DFT results

- tantalum–iridium neutral-atom pair in isolation, most stable electronic state found, E = 0 for the dissociated atoms: scalar-relativistic PBE0 (remark: not checked against measurements; lacks spin-orbit coupling, which matters here) energy relative to the separated atoms at R = 1.1 Å 165.2 eV, energy relative to the separated atoms at R = 1.2 Å 98.53 eV, energy relative to the separated atoms at R = 1.3 Å 57.69 eV, energy relative to the separated atoms at R = 1.4 Å 32.31 eV, energy relative to the separated atoms at R = 1.5 Å 16.59 eV, energy relative to the separated atoms at R = 1.6 Å 6.946 eV
- an isolated pair of neutral Sr and Ta atoms, lowest electronic state found, relative to the separate atoms: scalar-relativistic PBE0 (remark: not checked against measurements) energy relative to the separated atoms at R = 0.35 Å 9389.8 eV, energy relative to the separated atoms at R = 0.4 Å 6435.3 eV, energy relative to the separated atoms at R = 0.45 Å 4538.4 eV, energy relative to the separated atoms at R = 0.5 Å 3234.8 eV, energy relative to the separated atoms at R = 0.6 Å 1691.5 eV, energy relative to the separated atoms at R = 0.7 Å 957.5 eV
- bromine–rhenium neutral-atom pair in isolation, most stable electronic state found, E = 0 for the dissociated atoms: scalar-relativistic ωB97M-V (remark: not checked against measurements) energy relative to the separated atoms at R = 0.35 Å 8954.9 eV, energy relative to the separated atoms at R = 0.4 Å 6128.4 eV, energy relative to the separated atoms at R = 0.45 Å 4324.9 eV, energy relative to the separated atoms at R = 0.5 Å 3096.0 eV, energy relative to the separated atoms at R = 0.6 Å 1618.7 eV, energy relative to the separated atoms at R = 0.7 Å 907.1 eV
- an isolated pair of neutral F and Ne atoms, lowest electronic state found, relative to the separate atoms: scalar-relativistic r2SCAN (remark: not checked against measurements) energy relative to the separated atoms at R = 0.07 Å 11651.8 eV, energy relative to the separated atoms at R = 0.1 Å 6913.7 eV, energy relative to the separated atoms at R = 0.125 Å 4847.2 eV, energy relative to the separated atoms at R = 0.15 Å 3570.4 eV, energy relative to the separated atoms at R = 0.2 Å 2156.6 eV, energy relative to the separated atoms at R = 0.25 Å 1413.4 eV
- carbon–neon neutral-atom pair in isolation, most stable electronic state found, E = 0 for the dissociated atoms: scalar-relativistic CCSD(T) (remark: not checked against measurements) energy relative to the separated atoms at R = 0.3 Å 670.4 eV, energy relative to the separated atoms at R = 0.35 Å 478.0 eV, energy relative to the separated atoms at R = 0.4 Å 342.4 eV, energy relative to the separated atoms at R = 0.45 Å 246.4 eV, energy relative to the separated atoms at R = 0.5 Å 178.7 eV, energy relative to the separated atoms at R = 0.6 Å 96.75 eV
- iridium–thallium neutral-atom pair in isolation, most stable electronic state found, E = 0 for the dissociated atoms: scalar-relativistic MP2 (remark: not checked against measurements; lacks spin-orbit coupling, which matters here; less sure, as one determinant describes the pair poorly) energy relative to the separated atoms at R = 1.8 Å 7.944 eV, energy relative to the separated atoms at R = 2.2 Å -0.934 eV
- yttrium–hafnium neutral-atom pair in isolation, most stable electronic state found, E = 0 for the dissociated atoms: scalar-relativistic CCSD(T) (remark: not checked against measurements) energy relative to the separated atoms at R = 0.4 Å 6507.3 eV, energy relative to the separated atoms at R = 0.45 Å 4587.5 eV, energy relative to the separated atoms at R = 0.5 Å 3265.3 eV, energy relative to the separated atoms at R = 0.6 Å 1700.5 eV, energy relative to the separated atoms at R = 0.7 Å 960.5 eV, energy relative to the separated atoms at R = 0.8 Å 575.4 eV
- iron–germanium neutral-atom pair in isolation, most stable electronic state found, E = 0 for the dissociated atoms: scalar-relativistic Hartree-Fock (remark: not checked against measurements) energy relative to the separated atoms at R = 2 Å 0.787 eV
- hydrogen–mercury neutral-atom pair in isolation, most stable electronic state found, E = 0 for the dissociated atoms: scalar-relativistic CCSD(T) (remark: not checked against measurements) energy relative to the separated atoms at R = 1.3 Å 1.344 eV, energy relative to the separated atoms at R = 1.4 Å 0.443 eV, energy relative to the separated atoms at R = 1.5 Å -0.058 eV, energy relative to the separated atoms at R = 1.6 Å -0.306 eV
- homonuclear pair of neutral neon atoms in isolation, most stable electronic state found, E = 0 for the dissociated atoms: scalar-relativistic PBE0 (remark: the same calculation in r2SCAN missed its lab check on noble gases' repulsion below 80 eV) energy relative to the separated atoms at R = 1.4 Å 5.967 eV, energy relative to the separated atoms at R = 1.5 Å 3.758 eV, energy relative to the separated atoms at R = 1.6 Å 2.366 eV, energy relative to the separated atoms at R = 1.8 Å 0.933 eV, energy relative to the separated atoms at R = 2 Å 0.361 eV, energy relative to the separated atoms at R = 2.2 Å 0.135 eV
- sodium–tin neutral-atom pair in isolation, most stable electronic state found, E = 0 for the dissociated atoms: scalar-relativistic CCSD(T) (remark: not checked against measurements) energy relative to the separated atoms at R = 2 Å 1.548 eV, energy relative to the separated atoms at R = 2.2 Å 0.087 eV, energy relative to the separated atoms at R = 2.4 Å -0.693 eV
- bromine–silver neutral-atom pair in isolation, most stable electronic state found, E = 0 for the dissociated atoms: scalar-relativistic Hartree-Fock (remark: not checked against measurements) energy relative to the separated atoms at R = 0.7 Å 804.3 eV, energy relative to the separated atoms at R = 0.8 Å 497.7 eV, energy relative to the separated atoms at R = 0.9 Å 305.0 eV, energy relative to the separated atoms at R = 1 Å 186.9 eV, energy relative to the separated atoms at R = 1.1 Å 116.4 eV, energy relative to the separated atoms at R = 1.2 Å 73.88 eV
- an isolated pair of neutral Mg and Sn atoms, lowest electronic state found, relative to the separate atoms: scalar-relativistic LDA (remark: not checked against measurements) energy relative to the separated atoms at R = 0.2 Å 10691.9 eV, energy relative to the separated atoms at R = 0.25 Å 6576.2 eV, energy relative to the separated atoms at R = 0.3 Å 4355.5 eV, energy relative to the separated atoms at R = 0.35 Å 3035.8 eV, energy relative to the separated atoms at R = 0.4 Å 2155.0 eV, energy relative to the separated atoms at R = 0.45 Å 1549.0 eV
- homonuclear pair of neutral arsenic atoms in isolation, most stable electronic state found, E = 0 for the dissociated atoms: scalar-relativistic Hartree-Fock (remark: not checked against measurements) energy relative to the separated atoms at R = 2 Å -0.592 eV
- cadmium–indium neutral-atom pair in isolation, most stable electronic state found, E = 0 for the dissociated atoms: scalar-relativistic ωB97M-V (remark: not checked against measurements) energy relative to the separated atoms at R = 0.35 Å 8952.9 eV, energy relative to the separated atoms at R = 0.4 Å 6188.3 eV, energy relative to the separated atoms at R = 0.45 Å 4481.6 eV, energy relative to the separated atoms at R = 0.5 Å 3342.7 eV, energy relative to the separated atoms at R = 0.6 Å 1906.2 eV, energy relative to the separated atoms at R = 0.7 Å 1096.5 eV
- chlorine–bromine neutral-atom pair in isolation, most stable electronic state found, E = 0 for the dissociated atoms: scalar-relativistic PBE0 (remark: not checked against measurements) energy relative to the separated atoms at R = 0.5 Å 1169.4 eV, energy relative to the separated atoms at R = 0.6 Å 649.5 eV, energy relative to the separated atoms at R = 0.7 Å 394.4 eV, energy relative to the separated atoms at R = 0.8 Å 255.9 eV, energy relative to the separated atoms at R = 0.9 Å 169.6 eV, energy relative to the separated atoms at R = 1 Å 111.8 eV